Li1 P1 S2 in No. 9 by LDA → depth of absorption at 30.4 nm by TDDFT 383.0 nm, depth of absorption at 58.4 nm by TDDFT 21.3 nm, reflectance at 30.4 nm by TDDFT 0.21 %, reflectance at 58.4 nm by TDDFT 9.7 %, depth of absorption at 30.4 nm over that at 58.4 nm 18.0